Simulation summary

* Al2O3/As-terminated GaAs(001), As atom (bonded to 2 Ga at 2.40 to 2.42 Å and 1 Al at 2.68 Å; 0.0 Å from the defect's centre; 0.7 Å into the GaAs from the interface) at an As dangling bond (backed by two Ga and one Al) (charge -1; 0.7 Å into the GaAs from the interface) in a stack: PBEsol ΔSCF on HSE06 geometries (remark: atoms' shifts narrowly missed their lab check; one small model of the interface) As 3d core-level shift relative to the same atom in the defect-free structure -0.92 eV, As 3d ΔBE, initial-state part (with defect minus without, same atom) -0.69 eV, final-state contribution to the As 3d core-level shift relative to the same atom without the defect -0.23 eV
* 4H-SiC [P63mc], As on Si's site next to Be on Si's site, 4H polytype, charge -1, on the Si site with 4 C at 1.89 to 1.90 Å, atom: As with 4 C at 1.88 to 1.95 Å, part of the defect: r2SCAN ΔSCF (remark: such values missed their lab check) As 3d core-level shift with respect to As_Si in the +1 charge state -0.96 eV, initial-state term of ΔEB(As 3d) (reference: As on the Si site, defect charge +1) -0.95 eV, core-hole screening contribution to the As 3d binding-energy shift with respect to substitutional As_Si with charge +1 -0.01 eV
* zinc-blende GaAs [#216], arsenic–sulfur defect pair (As_Ga–S_As), charge +1, atom: As with 3 As at 2.48 to 2.49 Å and 1 S at 3.05 Å, part of the defect: PBEsol ΔSCF on r2SCAN geometries (remark: such values missed their lab check; one k-point can split like atoms by about 0.3 eV; less sure, as charge may have moved towards the hole) change in arsenic 3d binding energy from its perfect-crystal value 1.01 eV
* wurtzite GaN [#186], arsenic–calcium defect pair (As_N–Ca_Ga), charge +3, atom: As with 2 N at 1.89 to 2.18 Å, 1 Ga at 2.39 Å and 1 Ca at 2.62 Å, part of the defect: PBEsol ΔSCF on r2SCAN geometries (remark: such values missed their lab check) As 3d core-level shift with respect to As_Ga in the +2 charge state -1.65 eV
* cubic BAs [F-43m], Be on B's site next to interstitial H, charge 0, atom: As with 3 B at 2.05 to 2.06 Å and 1 Be at 2.10 Å, 2.1 Å from the defect: HSE06 ΔSCF on r2SCAN geometries (remark: such values missed their lab check; one k-point can split like atoms by about 0.3 eV) change in arsenic 3d binding energy from its perfect-crystal value -0.50 eV